DFT (r2SCAN) gives an O atom (bonded to 3 In and 1 Ga; 3.12 Å from the defect) at interstitial H (charge -1; as a hydroxyl; nearest metals In at 2.4 Å, In at 2.5 Å, Ga at 2.8 Å, In at 2.9 Å and In at 3.0 Å) in non-crystalline In-Ga oxide of metal composition In:Ga = 1:1 (remark: such values missed their lab check; a learned potential made the glass; it may ionize in a larger cell; metals trap two of the electrons, and in HSE06 such forms are almost never as stable as charge +1; includes a lasting rearrangement of the glass) a ¹⁷O NMR quadrupolar coupling parameter C_Q of 2.29 MHz and an electric field gradient asymmetry parameter of 0.50.
HSE06 on r2SCAN geometries gives an O atom (bonded to 1 In and 2 Ga; 3.39 Å from the defect) at an O vacancy holding one H (charge +1; as H on metal; the missing O was bonded to 2 In and 2 Ga; nearest metals Ga at 1.8 Å, Ga at 2.1 Å, In at 2.5 Å, In at 2.5 Å and Zn at 3.2 Å) in amorphous In-Ga-Zn oxide (In:Ga:Zn = 4:2:3) (remark: such values missed their lab check; a learned potential made the glass) a ¹⁷O NMR quadrupolar coupling parameter C_Q of 5.75 MHz.
LAK on r2SCAN geometries gives an O atom (bonded to 1 In, 1 Ga and 2 Zn at 1.94 to 2.25 Å) in non-crystalline InGaZnO4 formed by cooling at 270 kelvin per picosecond (defect-free, quenched sample 2) (remark: such values missed their lab check; a learned potential made the glass) a ¹⁷O NMR quadrupolar coupling parameter C_Q of 2.86 MHz.
DFT (r2SCAN) predicts that an O atom (bonded to 3 Zn; 3.13 Å from the defect) at an O vacancy holding one H (charge -1; as H on metal; the missing O was bonded to 1 In, 1 Ga and 2 Zn; nearest metals Zn at 1.6 Å, In at 1.6 Å, Zn at 2.1 Å, Zn at 2.4 Å and Ga at 2.9 Å) in non-crystalline In–Ga–Zn oxide with [In]:[Ga]:[Zn] = 1:1:4 (remark: such values missed their lab check; a learned potential made the glass; it may ionize in a larger cell; metals trap two of the electrons, and in HSE06 such forms are almost never as stable as charge +1) has a ¹⁷O NMR quadrupolar coupling parameter C_Q of 3.25 MHz and an electric field gradient asymmetry parameter of 0.69.
HSE06 on r2SCAN geometries predicts that an O atom (bonded to 1 In and 2 Ga at 1.83 to 2.12 Å) in non-crystalline In–Ga–Zn oxide with [In]:[Ga]:[Zn] = 2:1:1 (defect-free, quenched sample 2) (remark: such values missed their lab check; a learned potential made the glass) has a ¹⁷O NMR quadrupolar coupling parameter C_Q of 4.01 MHz.
DFT (r2SCAN) gives an O atom (bonded to 3 Zn; 2.81 Å from the defect) at an O vacancy holding two H (charge 0; as two H on metals; the missing O was bonded to 1 In, 1 Ga and 1 Zn; nearest metals Ga at 2.2 Å, Zn at 2.2 Å, In at 2.3 Å, Zn at 3.3 Å and Zn at 3.5 Å) in non-crystalline In–Ga–Zn oxide with [In]:[Ga]:[Zn] = 1:3:6 (remark: such values missed their lab check; a learned potential made the glass) a ¹⁷O NMR quadrupolar coupling parameter C_Q of 4.59 MHz and an electric field gradient asymmetry parameter of 0.27.
HSE06 on r2SCAN geometries gives an O atom (bonded to 1 In, 1 Ga and 1 Zn; 2.84 Å from the defect) at interstitial H (charge -1; as H on metal; nearest metals Zn at 1.7 Å, Zn at 1.7 Å, In at 2.7 Å, In at 3.2 Å and Zn at 3.4 Å) in non-crystalline In–Ga–Zn oxide with [In]:[Ga]:[Zn] = 2:1:2 (remark: such values missed their lab check; a learned potential made the glass; usually not the lowest form at this charge) a ¹⁷O NMR quadrupolar coupling parameter C_Q of 5.70 MHz.
LAK on r2SCAN geometries gives an O atom (bonded to 3 In and 1 Zn at 2.02 to 2.35 Å) in non-crystalline In–Ga–Zn oxide with [In]:[Ga]:[Zn] = 2:2:1 (defect-free, quenched sample 2) (remark: such values missed their lab check; a learned potential made the glass) a ¹⁷O NMR quadrupolar coupling parameter C_Q of -2.18 MHz.
HSE06 on r2SCAN geometries gives an O atom (bonded to 3 In and 1 Zn; 3.53 Å from the defect) at interstitial H (charge +1; as a hydroxyl; nearest metals Zn at 2.3 Å, In at 2.6 Å, In at 2.6 Å, Zn at 2.6 Å and In at 2.9 Å) in non-crystalline In-Zn oxide of metal composition In:Zn = 2:1 (remark: such values missed their lab check; a learned potential made the glass) a ¹⁷O NMR quadrupolar coupling parameter C_Q of 2.52 MHz.
r2SCAN with semicore states gives an O atom (bonded to 2 In, 1 Ga and 1 Zn at 1.93 to 2.27 Å) in non-crystalline In–Ga–Zn oxide with [In]:[Ga]:[Zn] = 1:2:1 (defect-free, quenched sample 2) (remark: such values missed their lab check; a learned potential made the glass) a ¹⁷O NMR quadrupolar coupling parameter C_Q of -1.93 MHz.
LAK on r2SCAN geometries gives an O atom (bonded to 3 Ga at 1.82 to 1.92 Å) in non-crystalline In-Ga oxide of metal composition In:Ga = 1:5 (defect-free, quenched sample 1) (remark: such values missed their lab check; a learned potential made the glass) a ¹⁷O NMR quadrupolar coupling parameter C_Q of 5.15 MHz.
LAK on r2SCAN geometries predicts that an O atom (bonded to 1 In, 1 Ga and 1 Zn; 2.81 Å from the defect) at an O vacancy holding one H (charge +1; as H on metal; the missing O was bonded to 2 In, 1 Ga and 1 Zn; nearest metals Ga at 1.9 Å, Zn at 2.5 Å, In at 2.7 Å, In at 3.1 Å and In at 3.6 Å) in non-crystalline In–Ga–Zn oxide with [In]:[Ga]:[Zn] = 3:2:1 (remark: such values missed their lab check; a learned potential made the glass) has a ¹⁷O NMR quadrupolar coupling parameter C_Q of 5.30 MHz.